| Compound | Space group | Case | Functional | Result |
|---|---|---|---|---|
| Ga4ScTa2 | - | (101)-oriented slab, ~13 Å thick, indexed on the ordered crystal's axes | rMS-RPBEl | computed band gap 0.0 eV |
| S4Te2VZr2 | Cm, no. 8 | 2D slab, 1 ML | GAM | computed band gap 0.0 eV |
| Ge2Sc2Se5 | Cm, no. 8 | (0 1 0) face, d_slab = 10.9 Å | LDA | ionization energy 5.3 eV |
| Mg3Ni4P4 | C2/m | Al substituting for Ni, 1 in 12 | r2SCAN | lattice constant a 7.376 Å; lattice constant b 12.29 Å; lattice constant c 3.786 Å; mean distance from the doped site to its 10 nearest neighbours 2.576 Å; change in volume per atom 1.875 % |